Relaxed structures from a DFT study of a neutral S atom on Si's site in clean Si(001)-2×1, strained by +1.5% in its plane

They can include metastable forms and reference structures, such as a clean host or a free molecule. Learned potentials proposed many of the starting structures, and made any amorphous part.

A slab (H32SSi223), relaxed in r2SCAN+rVV10 with the first 64 atoms held:
256
Lattice="15.6054 0 0 0 15.6054 0 0 0 30" pbc="T T F"
H 1.144 1.951 6
H 2.758 1.951 6
H 5.045 1.951 6
H 6.659 1.951 6
H 8.946 1.951 6
H 10.56 1.951 6
H 12.848 1.951 6
H 14.462 1.951 6
H 1.144 5.852 6
H 2.758 5.852 6
H 5.045 5.852 6
H 6.659 5.852 6
H 8.946 5.852 6
H 10.56 5.852 6
H 12.848 5.852 6
H 14.462 5.852 6
H 1.144 9.753 6
H 2.758 9.753 6
H 5.045 9.753 6
H 6.659 9.753 6
H 8.946 9.753 6
H 10.56 9.753 6
H 12.848 9.753 6
H 14.462 9.753 6
H 1.144 13.655 6
H 2.758 13.655 6
H 5.045 13.655 6
H 6.659 13.655 6
H 8.946 13.655 6
H 10.56 13.655 6
H 12.848 13.655 6
H 14.462 13.655 6
Si 0 1.951 6.955
Si 3.901 1.951 6.955
Si 7.803 1.951 6.955
Si 11.704 1.951 6.955
Si 0 5.852 6.955
Si 3.901 5.852 6.955
Si 7.803 5.852 6.955
Si 11.704 5.852 6.955
Si 0 9.753 6.955
Si 3.901 9.753 6.955
Si 7.803 9.753 6.955
Si 11.704 9.753 6.955
Si 0 13.655 6.955
Si 3.901 13.655 6.955
Si 7.803 13.655 6.955
Si 11.704 13.655 6.955
Si 0 0 8.3
Si 3.901 0 8.3
Si 7.803 0 8.3
Si 11.704 0 8.3
Si 0 3.901 8.3
Si 3.901 3.901 8.3
Si 7.803 3.901 8.3
Si 11.704 3.901 8.3
Si 0 7.803 8.3
Si 3.901 7.803 8.3
Si 7.803 7.803 8.3
Si 11.704 7.803 8.3
Si 0 11.704 8.3
Si 3.901 11.704 8.3
Si 7.803 11.704 8.3
Si 11.704 11.704 8.3
Si 1.952 0.002 9.641
Si 5.851 -0.001 9.645
Si 9.753 -0.001 9.637
Si 13.653 0.001 9.648
Si 1.952 3.902 9.64
Si 5.852 3.9 9.644
Si 9.754 3.9 9.636
Si 13.654 3.902 9.647
Si 1.951 7.803 9.639
Si 5.852 7.804 9.644
Si 9.753 7.804 9.637
Si 13.654 7.803 9.647
Si 1.953 11.701 9.642
Si 5.852 11.705 9.645
Si 9.754 11.705 9.638
Si 13.653 11.702 9.649
Si 1.952 1.955 10.984
Si 5.85 1.951 10.99
Si 9.755 1.95 10.975
Si 13.654 1.955 10.996
Si 1.949 5.853 10.979
Si 5.85 5.853 10.987
Si 9.756 5.852 10.973
Si 13.656 5.853 10.992
Si 1.953 9.748 10.986
Si 13.652 9.749 10.998
Si 5.85 9.753 10.991
Si 9.755 9.753 10.977
Si 1.95 13.654 10.979
Si 5.851 13.654 10.992
Si 9.754 13.654 10.978
Si 13.656 13.655 10.992
Si 7.811 1.941 12.32
Si 0.008 1.952 12.332
Si 3.898 1.953 12.336
Si 11.691 1.951 12.333
Si 0.008 5.853 12.331
Si 3.895 5.854 12.328
Si 7.811 5.852 12.317
Si 11.694 5.854 12.327
Si 0.008 9.755 12.332
Si 3.901 9.75 12.34
Si 7.811 9.763 12.323
Si 11.689 9.752 12.338
Si 0.008 13.655 12.329
Si 3.892 13.654 12.327
Si 7.811 13.654 12.325
Si 11.696 13.655 12.326
Si 0.014 0 13.672
Si 3.888 -0.001 13.672
Si 0.008 3.904 13.674
Si 3.884 3.913 13.679
Si 7.811 3.898 13.652
Si 11.695 3.911 13.676
Si 0.014 7.803 13.673
Si 3.894 7.79 13.688
Si 7.818 7.804 13.654
Si 11.698 7.792 13.684
Si 0.008 11.706 13.674
Si 3.884 11.706 13.675
Si 7.811 11.707 13.673
Si 11.692 11.707 13.674
Si 7.817 15.602 13.67
Si 11.698 15.604 13.673
Si 1.951 -0.001 15.043
Si 13.66 -0.001 14.991
Si 1.946 3.901 15.047
Si 5.868 3.877 14.988
Si 9.732 3.87 15.035
Si 13.652 3.9 14.996
Si 1.952 7.809 15.049
Si 5.883 7.823 14.999
Si 9.734 7.828 15.046
Si 13.66 7.809 14.998
Si 1.945 11.709 15.044
Si 5.847 11.711 14.987
Si 9.751 11.712 15.039
Si 13.651 11.708 14.992
Si 5.854 15.596 14.982
Si 9.758 15.595 15.035
Si 5.836 1.935 16.321
Si 13.658 1.949 16.323
Si 5.812 5.843 16.295
Si 9.805 5.842 16.349
Si 13.648 5.855 16.318
Si 5.841 9.768 16.332
Si 13.659 9.76 16.326
Si 5.846 13.656 16.326
Si 13.655 13.657 16.326
Si 1.944 1.949 16.398
Si 9.766 1.933 16.399
Si 1.951 5.855 16.39
Si 1.946 9.761 16.401
Si 9.764 9.77 16.407
Si 1.947 13.657 16.4
Si 9.755 13.656 16.402
Si 3.931 1.944 17.705
Si 7.762 1.941 17.669
Si 11.751 1.943 17.707
Si 15.564 1.952 17.709
S 7.754 5.827 17.671
Si 3.937 5.857 17.736
Si 11.746 5.854 17.743
Si 15.564 5.856 17.715
Si 3.932 9.764 17.71
Si 7.765 9.784 17.687
Si 11.752 9.763 17.711
Si 15.566 9.761 17.711
Si 3.935 13.66 17.705
Si 7.76 13.663 17.696
Si 11.745 13.658 17.706
Si 15.564 13.658 17.707
Si 15.532 0.002 19.049
Si 3.959 3.893 19.046
Si 15.57 3.903 19.049
Si 15.537 7.81 19.05
Si 3.928 0 19.053
Si 7.727 0.006 19.054
Si 7.778 3.838 19.082
Si 11.789 3.889 19.053
Si 3.923 7.818 19.053
Si 11.753 7.819 19.058
Si 7.75 7.917 19.137
Si 3.967 11.714 19.053
Si 7.766 11.724 19.063
Si 11.777 11.712 19.055
Si 15.571 11.711 19.053
Si 11.74 15.603 19.055
Si 1.921 0.007 20.282
Si 9.727 0.002 20.272
Si 1.966 3.909 20.284
Si 9.791 3.934 20.276
Si 1.921 7.809 20.291
Si 9.76 7.782 20.299
Si 1.971 11.712 20.284
Si 9.775 11.715 20.277
Si 5.822 0.005 20.502
Si 13.633 0.005 20.509
Si 5.856 3.932 20.5
Si 13.688 3.907 20.515
Si 5.798 7.797 20.52
Si 13.643 7.805 20.516
Si 5.87 11.714 20.506
Si 13.681 11.71 20.51
Si 1.944 1.958 21.584
Si 9.721 1.952 21.568
Si 1.949 5.857 21.589
Si 9.742 5.852 21.621
Si 1.945 9.764 21.591
Si 9.721 9.77 21.582
Si 1.951 13.663 21.588
Si 9.745 13.662 21.588
Si 5.855 1.957 21.882
Si 13.652 1.955 21.894
Si 5.845 5.858 21.912
Si 13.658 5.856 21.902
Si 5.848 9.766 21.892
Si 13.661 9.759 21.893
Si 5.847 13.664 21.895
Si 13.66 13.661 21.896
Si 0.116 1.867 23.109
Si 7.913 1.875 23.1
Si 3.779 2.071 23.093
Si 11.567 2.067 23.077
Si 3.771 5.757 23.111
Si 11.591 5.759 23.119
Si 0.123 5.951 23.113
Si 7.907 5.954 23.127
Si 0.119 9.661 23.114
Si 7.909 9.657 23.108
Si 11.579 9.84 23.079
Si 3.777 9.856 23.103
Si 3.781 13.564 23.106
Si 11.586 13.574 23.095
Si 0.125 13.753 23.107
Si 7.914 13.759 23.102
Si 2.927 0.013 23.8
Si 10.699 0.015 23.781
Si 1.002 3.906 23.817
Si 8.787 3.912 23.819
Si 2.912 7.809 23.815
Si 10.693 7.8 23.79
Si 0.994 11.706 23.82
Si 8.769 11.708 23.802
Si 10.999 11.699 24.446
Si 0.703 0.01 24.49
Si 8.485 0.015 24.485
Si 3.23 3.907 24.527
Si 11.014 3.901 24.508
Si 0.688 7.805 24.512
Si 8.476 7.811 24.518
Si 3.224 11.712 24.513

A slab (H32SSi223), relaxed in r2SCAN+rVV10 with the first 64 atoms held:
256
Lattice="15.6054 0 0 0 15.6054 0 0 0 30" pbc="T T F"
H 1.144 1.951 6
H 2.758 1.951 6
H 5.045 1.951 6
H 6.659 1.951 6
H 8.946 1.951 6
H 10.56 1.951 6
H 12.848 1.951 6
H 14.462 1.951 6
H 1.144 5.852 6
H 2.758 5.852 6
H 5.045 5.852 6
H 6.659 5.852 6
H 8.946 5.852 6
H 10.56 5.852 6
H 12.848 5.852 6
H 14.462 5.852 6
H 1.144 9.753 6
H 2.758 9.753 6
H 5.045 9.753 6
H 6.659 9.753 6
H 8.946 9.753 6
H 10.56 9.753 6
H 12.848 9.753 6
H 14.462 9.753 6
H 1.144 13.655 6
H 2.758 13.655 6
H 5.045 13.655 6
H 6.659 13.655 6
H 8.946 13.655 6
H 10.56 13.655 6
H 12.848 13.655 6
H 14.462 13.655 6
Si 0 1.951 6.955
Si 3.901 1.951 6.955
Si 7.803 1.951 6.955
Si 11.704 1.951 6.955
Si 0 5.852 6.955
Si 3.901 5.852 6.955
Si 7.803 5.852 6.955
Si 11.704 5.852 6.955
Si 0 9.753 6.955
Si 3.901 9.753 6.955
Si 7.803 9.753 6.955
Si 11.704 9.753 6.955
Si 0 13.655 6.955
Si 3.901 13.655 6.955
Si 7.803 13.655 6.955
Si 11.704 13.655 6.955
Si 0 0 8.3
Si 3.901 0 8.3
Si 7.803 0 8.3
Si 11.704 0 8.3
Si 0 3.901 8.3
Si 3.901 3.901 8.3
Si 7.803 3.901 8.3
Si 11.704 3.901 8.3
Si 0 7.803 8.3
Si 3.901 7.803 8.3
Si 7.803 7.803 8.3
Si 11.704 7.803 8.3
Si 0 11.704 8.3
Si 3.901 11.704 8.3
Si 7.803 11.704 8.3
Si 11.704 11.704 8.3
Si 1.953 0.003 9.642
Si 5.852 -0.001 9.645
Si 9.754 -0.001 9.637
Si 13.653 0.002 9.649
Si 1.951 3.901 9.64
Si 5.852 3.9 9.644
Si 9.753 3.9 9.637
Si 13.654 3.901 9.647
Si 1.952 7.802 9.639
Si 5.852 7.804 9.644
Si 9.754 7.804 9.637
Si 13.654 7.802 9.647
Si 1.952 11.702 9.642
Si 5.851 11.705 9.645
Si 9.753 11.705 9.637
Si 13.653 11.703 9.648
Si 1.953 1.956 10.986
Si 5.85 1.951 10.991
Si 9.755 1.95 10.977
Si 13.653 1.955 10.998
Si 1.949 5.851 10.979
Si 5.849 5.851 10.987
Si 9.755 5.852 10.973
Si 13.656 5.851 10.992
Si 1.952 9.748 10.984
Si 13.654 9.75 10.996
Si 5.85 9.754 10.99
Si 9.755 9.754 10.976
Si 1.95 13.655 10.979
Si 5.851 13.655 10.992
Si 9.754 13.655 10.978
Si 13.655 13.655 10.992
Si 0.008 1.949 12.332
Si 7.81 1.941 12.323
Si 3.901 1.954 12.34
Si 11.689 1.952 12.337
Si 0.008 5.851 12.331
Si 3.895 5.851 12.328
Si 7.811 5.852 12.318
Si 11.693 5.851 12.327
Si 0.008 9.752 12.332
Si 3.899 9.751 12.336
Si 7.81 9.763 12.32
Si 11.691 9.754 12.333
Si 0.008 13.654 12.329
Si 3.892 13.655 12.327
Si 7.811 13.655 12.325
Si 11.696 13.655 12.327
Si 3.883 -0.001 13.675
Si 0.014 3.901 13.673
Si 3.893 3.914 13.687
Si 7.817 3.899 13.655
Si 11.697 3.912 13.684
Si 0.009 7.8 13.673
Si 3.885 7.791 13.68
Si 7.812 7.805 13.653
Si 11.696 7.794 13.675
Si 0.014 11.704 13.672
Si 3.888 11.706 13.673
Si 7.817 11.707 13.67
Si 11.698 11.706 13.673
Si 0.008 15.603 13.674
Si 7.811 15.602 13.673
Si 11.691 15.604 13.674
Si 1.952 3.895 15.049
Si 5.882 3.88 14.998
Si 9.734 3.875 15.046
Si 13.66 3.897 14.998
Si 1.946 7.804 15.047
Si 5.869 7.825 14.99
Si 9.733 7.834 15.034
Si 13.652 7.805 14.996
Si 1.951 11.705 15.043
Si 5.854 11.713 14.982
Si 9.757 11.713 15.036
Si 13.659 11.705 14.991
Si 1.945 15.601 15.044
Si 5.847 15.598 14.987
Si 9.75 15.597 15.039
Si 13.651 15.602 14.992
Si 5.841 1.936 16.331
Si 13.658 1.945 16.327
Si 5.81 5.857 16.296
Si 9.811 5.862 16.347
Si 13.65 5.851 16.318
Si 5.836 9.769 16.322
Si 13.657 9.756 16.325
Si 5.846 13.653 16.326
Si 13.655 13.653 16.326
Si 1.946 1.944 16.4
Si 9.763 1.934 16.406
Si 1.952 5.849 16.39
Si 1.944 9.755 16.398
Si 9.765 9.77 16.398
Si 1.946 13.652 16.4
Si 9.755 13.654 16.403
Si 3.931 1.941 17.71
Si 7.764 1.925 17.687
Si 11.751 1.941 17.711
Si 15.566 1.944 17.711
Si 3.936 5.847 17.736
Si 11.748 5.85 17.741
S 7.754 5.872 17.674
Si 15.565 5.85 17.715
Si 3.931 9.76 17.705
Si 7.761 9.763 17.671
Si 11.75 9.761 17.708
Si 15.564 9.752 17.709
Si 7.76 13.648 17.697
Si 3.935 13.65 17.705
Si 11.744 13.652 17.706
Si 15.564 13.653 17.707
Si 15.534 3.896 19.049
Si 3.959 7.811 19.047
Si 15.57 7.802 19.05
Si 15.531 11.703 19.049
Si 7.746 3.799 19.13
Si 3.921 3.887 19.054
Si 11.752 3.885 19.056
Si 11.788 7.815 19.054
Si 7.779 7.867 19.087
Si 3.927 11.704 19.053
Si 7.726 11.699 19.055
Si 11.738 11.706 19.055
Si 3.967 15.596 19.052
Si 7.766 15.589 19.063
Si 11.776 15.598 19.055
Si 15.571 15.599 19.053
Si 1.918 3.896 20.292
Si 9.756 3.924 20.295
Si 1.967 7.796 20.284
Si 9.792 7.774 20.279
Si 1.921 11.699 20.282
Si 9.726 11.706 20.273
Si 1.97 15.598 20.283
Si 9.775 15.598 20.278
Si 5.797 3.911 20.52
Si 13.641 3.899 20.515
Si 5.855 7.773 20.502
Si 13.687 7.798 20.516
Si 5.821 11.7 20.502
Si 13.631 11.7 20.508
Si 5.87 15.596 20.506
Si 13.681 15.599 20.51
Si 1.944 1.94 21.591
Si 9.722 1.938 21.581
Si 1.949 5.848 21.59
Si 9.743 5.853 21.619
Si 1.945 9.749 21.584
Si 9.723 9.758 21.57
Si 1.95 13.648 21.589
Si 9.744 13.652 21.59
Si 5.85 1.939 21.89
Si 13.66 1.945 21.894
Si 5.845 5.848 21.915
Si 13.657 5.848 21.902
Si 5.855 9.748 21.882
Si 13.652 9.749 21.894
Si 5.847 13.647 21.895
Si 13.658 13.648 21.896
Si 3.778 1.85 23.101
Si 11.579 1.865 23.082
Si 0.119 2.04 23.114
Si 7.911 2.048 23.106
Si 7.91 5.749 23.126
Si 0.122 5.752 23.114
Si 3.771 5.95 23.115
Si 11.59 5.944 23.118
Si 3.778 9.636 23.094
Si 11.569 9.641 23.081
Si 0.116 9.838 23.11
Si 7.913 9.831 23.101
Si 0.123 13.554 23.107
Si 7.912 13.552 23.105
Si 3.781 13.749 23.105
Si 11.585 13.738 23.096
Si 2.912 3.897 23.814
Si 10.697 3.903 23.798
Si 0.997 7.797 23.819
Si 8.788 7.792 23.818
Si 2.925 11.694 23.799
Si 10.703 11.691 23.788
Si 0.993 15.6 23.819
Si 8.773 15.601 23.8
Si 11.002 0.005 24.454
Si 0.688 3.896 24.511
Si 8.477 3.892 24.519
Si 3.224 7.801 24.526
Si 11.015 7.803 24.506
Si 0.7 11.695 24.496
Si 8.486 11.69 24.487
Si 3.224 15.6 24.514

A slab (H32SSi223), relaxed in r2SCAN+rVV10 with the first 64 atoms held:
256
Lattice="15.6054 0 0 0 15.6054 0 0 0 30" pbc="T T F"
H 1.144 1.951 6
H 2.758 1.951 6
H 5.045 1.951 6
H 6.659 1.951 6
H 8.946 1.951 6
H 10.56 1.951 6
H 12.848 1.951 6
H 14.462 1.951 6
H 1.144 5.852 6
H 2.758 5.852 6
H 5.045 5.852 6
H 6.659 5.852 6
H 8.946 5.852 6
H 10.56 5.852 6
H 12.848 5.852 6
H 14.462 5.852 6
H 1.144 9.753 6
H 2.758 9.753 6
H 5.045 9.753 6
H 6.659 9.753 6
H 8.946 9.753 6
H 10.56 9.753 6
H 12.848 9.753 6
H 14.462 9.753 6
H 1.144 13.655 6
H 2.758 13.655 6
H 5.045 13.655 6
H 6.659 13.655 6
H 8.946 13.655 6
H 10.56 13.655 6
H 12.848 13.655 6
H 14.462 13.655 6
Si 0 1.951 6.955
Si 3.901 1.951 6.955
Si 7.803 1.951 6.955
Si 11.704 1.951 6.955
Si 0 5.852 6.955
Si 3.901 5.852 6.955
Si 7.803 5.852 6.955
Si 11.704 5.852 6.955
Si 0 9.753 6.955
Si 3.901 9.753 6.955
Si 7.803 9.753 6.955
Si 11.704 9.753 6.955
Si 0 13.655 6.955
Si 3.901 13.655 6.955
Si 7.803 13.655 6.955
Si 11.704 13.655 6.955
Si 0 0 8.3
Si 3.901 0 8.3
Si 7.803 0 8.3
Si 11.704 0 8.3
Si 0 3.901 8.3
Si 3.901 3.901 8.3
Si 7.803 3.901 8.3
Si 11.704 3.901 8.3
Si 0 7.803 8.3
Si 3.901 7.803 8.3
Si 7.803 7.803 8.3
Si 11.704 7.803 8.3
Si 0 11.704 8.3
Si 3.901 11.704 8.3
Si 7.803 11.704 8.3
Si 11.704 11.704 8.3
Si 1.951 0 9.637
Si 5.853 0 9.646
Si 9.753 0 9.638
Si 13.655 0 9.646
Si 1.951 3.898 9.637
Si 5.857 3.898 9.648
Si 9.747 3.903 9.646
Si 13.656 3.899 9.645
Si 1.95 7.803 9.638
Si 5.852 7.803 9.639
Si 9.752 7.803 9.635
Si 13.655 7.803 9.647
Si 1.951 11.708 9.637
Si 5.857 11.709 9.647
Si 9.747 11.702 9.647
Si 13.655 11.706 9.646
Si 1.952 1.949 10.978
Si 13.659 1.95 10.992
Si 5.853 1.95 10.996
Si 9.759 1.95 10.982
Si 1.943 5.849 10.972
Si 5.83 5.86 10.988
Si 9.765 5.868 10.989
Si 13.66 5.851 10.989
Si 5.829 9.746 10.987
Si 9.764 9.737 10.989
Si 1.943 9.756 10.972
Si 13.66 9.754 10.989
Si 1.952 13.656 10.978
Si 5.853 13.656 10.996
Si 9.759 13.655 10.982
Si 13.659 13.656 10.992
Si 0.012 1.949 12.329
Si 3.894 1.947 12.328
Si 11.703 1.948 12.33
Si 7.816 1.951 12.324
Si 0.01 5.849 12.33
Si 3.879 5.842 12.326
Si 7.794 5.776 12.287
Si 11.708 5.846 12.333
Si 0.009 9.756 12.33
Si 3.88 9.763 12.326
Si 7.793 9.831 12.285
Si 11.708 9.759 12.333
Si 0.012 13.656 12.329
Si 3.893 13.659 12.328
Si 7.816 13.654 12.324
Si 11.702 13.658 12.329
Si 3.883 7.803 13.645
S 7.789 7.802 13.644
Si 0.021 0 13.673
Si 3.896 0 13.676
Si 7.825 0 13.677
Si 11.703 0 13.677
Si 0.014 3.898 13.672
Si 3.885 3.895 13.672
Si 7.816 3.889 13.698
Si 11.699 3.896 13.674
Si 0.028 7.802 13.666
Si 11.729 7.803 13.659
Si 0.014 11.706 13.672
Si 3.885 11.71 13.672
Si 7.816 11.716 13.698
Si 11.699 11.709 13.674
Si 1.959 -0.001 15.045
Si 5.862 0 14.988
Si 9.765 -0.001 15.044
Si 13.668 0 14.991
Si 1.95 3.898 15.045
Si 5.844 3.887 14.99
Si 9.764 3.891 15.048
Si 13.659 3.898 14.992
Si 1.963 7.802 15.047
Si 5.799 7.803 15.008
Si 13.681 7.803 14.997
Si 1.95 11.707 15.045
Si 5.845 11.717 14.991
Si 9.764 11.714 15.047
Si 13.659 11.707 14.992
Si 9.904 7.8 15.135
Si 5.86 1.942 16.328
Si 13.664 1.948 16.324
Si 5.885 5.838 16.311
Si 13.667 5.85 16.32
Si 5.884 9.767 16.311
Si 13.667 9.755 16.32
Si 5.86 13.662 16.329
Si 13.664 13.656 16.325
Si 1.958 1.948 16.401
Si 9.762 1.943 16.406
Si 9.759 5.829 16.411
Si 1.962 5.85 16.395
Si 1.962 9.754 16.395
Si 9.758 9.774 16.41
Si 1.958 13.656 16.4
Si 9.762 13.661 16.405
Si 3.949 1.947 17.705
Si 7.771 1.95 17.707
Si 11.756 1.947 17.706
Si 15.574 1.951 17.706
Si 3.959 5.863 17.69
Si 7.775 5.851 17.714
Si 11.763 5.856 17.706
Si 15.577 5.851 17.704
Si 3.958 9.741 17.691
Si 11.761 9.749 17.705
Si 7.774 9.754 17.714
Si 15.577 9.754 17.704
Si 3.949 13.658 17.705
Si 7.771 13.655 17.707
Si 11.755 13.657 17.706
Si 15.574 13.653 17.706
Si 7.734 0 19.05
Si 15.537 0 19.046
Si 3.999 3.904 19.036
Si 11.795 3.898 19.047
Si 15.585 3.901 19.048
Si 3.951 7.802 19.046
Si 15.538 7.803 19.044
Si 3.999 11.7 19.036
Si 11.794 11.706 19.046
Si 15.585 11.703 19.048
Si 3.945 -0.001 19.052
Si 11.747 0 19.052
Si 7.782 3.897 19.053
Si 7.736 7.802 19.052
Si 11.746 7.803 19.051
Si 7.781 11.707 19.053
Si 1.931 -0.001 20.27
Si 9.734 0 20.271
Si 1.997 3.906 20.262
Si 9.797 3.902 20.271
Si 1.934 7.801 20.265
Si 9.735 7.803 20.274
Si 1.997 11.696 20.263
Si 9.796 11.703 20.271
Si 5.835 0 20.511
Si 13.639 0 20.509
Si 5.891 3.902 20.509
Si 13.696 3.903 20.51
Si 5.836 7.802 20.512
Si 13.64 7.803 20.509
Si 5.891 11.702 20.509
Si 13.695 11.701 20.509
Si 1.968 1.952 21.574
Si 9.766 1.951 21.581
Si 1.964 5.852 21.575
Si 9.765 5.851 21.581
Si 1.966 9.749 21.577
Si 9.765 9.755 21.583
Si 1.967 13.649 21.573
Si 9.765 13.655 21.579
Si 5.865 1.951 21.898
Si 13.667 1.951 21.896
Si 5.864 5.851 21.899
Si 13.667 5.853 21.898
Si 5.865 9.754 21.899
Si 13.667 9.753 21.898
Si 5.865 13.654 21.897
Si 13.667 13.653 21.896
Si 7.937 1.849 23.107
Si 0.136 1.854 23.1
Si 3.793 2.052 23.105
Si 11.597 2.051 23.107
Si 3.791 5.755 23.105
Si 11.596 5.755 23.109
Si 7.936 5.947 23.108
Si 0.135 5.953 23.105
Si 0.136 9.65 23.105
Si 7.935 9.657 23.109
Si 3.794 9.851 23.107
Si 11.596 9.854 23.109
Si 3.793 13.554 23.104
Si 11.595 13.556 23.106
Si 0.136 13.749 23.099
Si 7.937 13.755 23.106
Si 2.922 0.001 23.822
Si 10.722 0.002 23.824
Si 1.008 3.902 23.822
Si 8.812 3.899 23.827
Si 2.916 7.804 23.826
Si 10.725 7.805 23.83
Si 1.01 11.7 23.82
Si 8.811 11.705 23.827
Si 8.496 -0.001 24.515
Si 3.232 3.903 24.509
Si 11.038 3.903 24.514
Si 0.691 7.801 24.517
Si 8.499 7.802 24.505
Si 3.234 11.704 24.509
Si 11.037 11.706 24.514
Si 0.697 15.603 24.497
